Calculated properties

[r²SCAN] Ba1 O6 Sc1 Sr1 Ta1 [F-43m, No. 216] (remark: doubtful): directionally averaged hole effective mass (harmonic mean) = 1.301 m₀
[r²SCAN] In2Ga3PAs4 [Cm], Si substituting for Ga (site 2 of 3), 1 in 9: theoretical width of the largest electronic gap close to EF = 0.239 eV, theoretical energy gap between occupied and unoccupied states = 0.000 eV
[r²SCAN] alpha-PbF2(001) surface [Pnma, No. 62], 3.8 Å thin film: E_vac − E_CBM = 1.9 eV
[MACE-MPA-0+D3(BJ) (machine-learned potential)] demicheleite-(Cl) (BiSCl), neutral V_S, relative to the pure elements, supercell of 24 atoms (remark: doubtful: it relaxed to a cell whose proportions differ from the given one's by over 8%): E_f = 2.0 eV